Computed values

Q: What does r2SCAN give for CuSi2P3 (Imm2)?
A: The ε″ (interband, 0.5 eV) is 0.34, the ε″ (interband, 0.75 eV) is 0.29, the ε″ (interband, 1 eV) is 0.37, the ε″ (interband, 1.25 eV) is 0.74, the ε″ (interband, 1.5 eV) is 0.97 and the ε″ (interband, 2 eV) is 1.7.